First-principles data

According to hybrid DFT (HSE06), a SrThCl6(10-10) slab (R-3, #148) (film thickness 5.9 Å) has an electron affinity of 2.82 eV.

According to SCAN+rVV10, the (001) surface of Lu2TiO5 (Cmcm) (10.3 Å film) has an electron affinity of 1.34 eV.

At the hybrid DFT (HSE06) level, a RbK2P(110) slab (Fm-3m, #225) (film thickness 8.4 Å) shows an electron affinity of 2.21 eV.

According to DFT (PBEsol), a 2D sheet of CdI2 has an electron affinity of 3.84 eV.

According to PBEsol+D3(BJ), a 2D sheet of orthorhombic SiP2 (Pnma, #62) (1 ML) has an electron affinity of 4.26 eV.

According to MGGAC, an ordered Si0.5Sn0.5(001) slab (I213, #199) (hydrogen-terminated film, 10.7 Å thick) has an electron affinity of 4.38 eV.

At the DFT (PBEsol) level, the (110) surface of Bi2OSF2 (Pmc21) (6.9 Å film) shows an electron affinity of 3.99 eV.

At the HSE12s level, a Li3LaAs2(10-10) slab (P-3m1, #164) (film thickness 7.5 Å) shows an electron affinity of 3.05 eV.